According to GGA-PBEsol, 6-atom zinc nucleus on α-cristobalite SiO2(101) bearing 4.9 single (non-geminal) silanols per nm² (lowest form found, unreacted with the surface) (remark: the same calculation in r2SCAN+rVV10 missed its lab check; a larger cell may hold a lower, longer shape) has a single-atom removal energy, referenced to an isolated adatom on the surface of 0.33 eV.

According to GGA-PBEsol, a 4-atom Pt nanocluster on β-Si3N4(10-10) whose surface holds 4.5 NH2 and 4.5 NH per nm² (lowest form found, unreacted with the surface) (remark: the same calculation in r2SCAN+rVV10 missed its lab check; an atom lies within the surface; may include a change of the surface itself; rests on an intact structure that is metastable against reacting with the surface) has a single-atom removal energy, referenced to an isolated adatom on the surface of 1.40 eV.

At the r2SCAN+rVV10 level, Zn_4 on NH-terminated TiN(111), NH filling every site of the next N layer (lowest form found, unreacted with the surface) (remark: this method missed its lab check; includes a change of depth between the clusters; an idealized termination) shows a single-atom removal energy, referenced to an isolated adatom on the surface of 0.95 eV and a fragmentation energy into adsorbed clusters of 2 and 2 atoms of 1.29 eV.

According to rev-vdW-DF2, a cluster of 3 manganese atoms on hydroxylated monoclinic HfO2(-111) with 2.3 terminal OH per nm² and 2.3 bridging OH per nm² (lowest form found, unreacted with the surface) (remark: the same calculation in r2SCAN+rVV10 missed its lab check; may include a change of the surface itself) has a single-atom removal energy, referenced to an isolated adatom on the surface of 0.86 eV.

According to r2SCAN+rVV10, the clean m-WO3(001) surface with an adsorbed Mo_3 cluster (lowest form found, unreacted with the surface) (remark: this method missed its lab check; an atom lies within the surface; may include a change of the surface itself; includes a change of depth between the clusters; rests on an intact structure that is metastable against reacting with the surface) has a single-atom removal energy, referenced to an isolated adatom on the surface of -0.13 eV.

According to r2SCAN+rVV10, a 5-atom Nb cluster on Si(111), with one CH3 on each top Si atom (lowest form found, unreacted with the surface) (remark: this method missed its lab check; an atom lies within the surface; may include a change of the surface itself; includes the cost of raising sunken adatoms to the surface; rests on an intact structure that is metastable against reacting with the surface) has a single-atom removal energy, referenced to an isolated adatom on the surface of 2.26 eV.

At the GGA-PBEsol level, Pd_4/1T-PtSe2 (monolayer) (lowest form found, unreacted with the surface) (remark: the same calculation in r2SCAN+rVV10 missed its lab check; rests on an intact structure that is metastable against reacting with the surface) shows a single-atom removal energy, referenced to an isolated adatom on the surface of 0.49 eV and a fragmentation energy into adsorbed clusters of 2 and 2 atoms of 0.83 eV.

At the r2SCAN+rVV10 level, a 6-atom Bi cluster on bare InP(110) (lowest form found, unreacted with the surface) (remark: this method missed its lab check; may include a change of the surface itself) shows a single-atom removal energy, referenced to an isolated adatom on the surface of 1.17 eV.